| Crystal | Space group | Case | Functional | Remark | Isotropic ¹⁷⁷Hf hyperfine coupling a [MHz] | Axial ¹⁷⁷Hf hyperfine coupling b (A∥ = a + 2b) [MHz] |
|---|---|---|---|---|---|---|
| monoclinic hafnium(IV) oxide | #14 | carbon-silicon pair (C_O–Si_Hf), charge +3, spin 1/2, on the O site with 3 Hf at a mean 2.08 Å, about C1 symmetry, nucleus: Hf with 7 O at 2.02 to 2.32 Å, 3.35 Å from the atom with the most spin | r²SCAN on HSE06 geometries | the isotropic part lacks core polarization | 9.52 | 0.77 |
| ordered Hf0.5Zr0.5O2 | #7 | aluminum on the zirconium site, polar orthorhombic phase, Hf and Zr in alternate (001) planes, charge 0, spin 1/2, about C1 symmetry, nucleus: Hf with 7 O at 2.01 to 2.35 Å, 2.35 Å from the atom with the most spin | DFT-HSE06 | a lower, rearranged state exists; the isotropic part lacks core polarization | -9.81 | -0.12 |
| zircon-type hafnium(IV) silicate | - | nitrogen-hydrogen pair (N_O–H_i), charge +1, spin 1/2, about C1 symmetry, nucleus: Hf with 7 O at 2.04 to 2.30 Å, 1 N at 2.23 Å and 1 H at 2.55 Å, 2.23 Å from the atom with the most spin | DFT-HSE06 | this charge is never the stable one; the isotropic part lacks core polarization | -15.1 | -0.33 |